DFT results

We ran r2SCAN on cubic Cr1 Fe1 Ge1 Ru1 [F-43m] and found that its states at the Fermi level is 0.083 per eV per atom. We ran r2SCAN on tetragonal Ag2 Mg1 Y2 [P4/mbm] and found that its states at the Fermi level is 1.08 per eV per atom. When Y2Ge9 [Pmmn] is calculated with r2SCAN, the states at the Fermi level is 0.28 per eV per atom. When orthorhombic Ag2 Bi1 Sn1 [Pbcm] is calculated with r²SCAN+rVV10, the states at the Fermi level is 0.35 per eV per atom. When orthorhombic B2 Ru2 Y1 [Fddd] is calculated with r2SCAN, the states at the Fermi level is 0.26 per eV per atom. When orthorhombic Ge2 Ir1 Zn1 [Cmcm] is calculated with r2SCAN, the states at the Fermi level is 0.31 per eV per atom. We ran r²SCAN+rVV10 on orthorhombic Cu1 La2 Se5 Sn1 [Cmc21] and found that its states at the Fermi level is 0.31 per eV per atom. We ran r2SCAN on hexagonal Ag1 Au1 Zn6 [P-6m2] and found that its states at the Fermi level is 0.20 per eV per atom. We ran r2SCAN on rhombohedral Ca2 In1 Rh3 [R-3m] and found that its states at the Fermi level is 0.52 per eV per atom. We ran r2SCAN on Nb6FeAs2 [P-62m] and found that its states at the Fermi level is 0.67 per eV per atom. When tetragonal As2 Ba1 Cr2 [I4/mmm] is calculated with r2SCAN, the states at the Fermi level is 0.56 per eV per atom. We ran r2SCAN on orthorhombic La3 Ni3 Zn1 [Cmcm] and found that its states at the Fermi level is 0.74 per eV per atom. When orthorhombic Hf1 Sc5 Zn6 [Cmmm] is calculated with r2SCAN, the states at the Fermi level is 0.69 per eV per atom. We ran r2SCAN on orthorhombic Al2 La3 [Immm] and found that its states at the Fermi level is 0.62 per eV per atom. When orthorhombic In4 La1 Rh1 [Cmcm] is calculated with r2SCAN, the states at the Fermi level is 0.35 per eV per atom. When orthorhombic Au4 Mg4 Sc3 [Immm] is calculated with r2SCAN, the states at the Fermi level is 0.51 per eV per atom.